PBEsol gives a zinc dopant on a silver site in Ag$_2$GeSTe$_2$ [Cm] (1 out of 12) a substitution energy of -0.62 eV.

HSE06 predicts that Cd substituting for Sn in Pd5SnGe [P4/mmm] (1 in 4) has a substitution energy of 0.81 eV.

MACE-MPA-0 (machine-learned potential) predicts that a tin dopant on a zirconium site in Y$_3$Zr$_2$N$_4$ (yttrium zirconium nitride) [P-3m1] (1 out of 8) has a substitution energy of 5.61 eV.

SevenNet-0 (machine-learned potential) gives a gold dopant on a titanium site in Ti$_2$C (titanium carbide) [I4$_1$/amd] (1 out of 16) a substitution energy of 2.29 eV.

optB86b-vdW predicts that S substituting for O (site 2 of 3) in SrTa4O11 [P6322] (1 in 22) (remark: doubtful: it includes the strain energy of another functional's geometry) has a substitution energy of 4.03 eV.

r2SCAN predicts that a potassium dopant on a barium site in Ba-Mg-Au compound BaMgAu [P-6m2] (1 out of 8) has a substitution energy of 0.78 eV.

PET-OMat-S (machine-learned potential) predicts that a silver dopant on a magnesium site in Mg-Sc-Au compound MgSc$_2$Au [P4/mmm] (1 out of 8) has a substitution energy of -0.46 eV.

SCAN predicts that a tantalum dopant on a copper site in chalcopyrite CuBSe$_2$ (1 out of 8) (remark: doubtful: it includes the strain energy of another functional's geometry) has a substitution energy of 3.93 eV.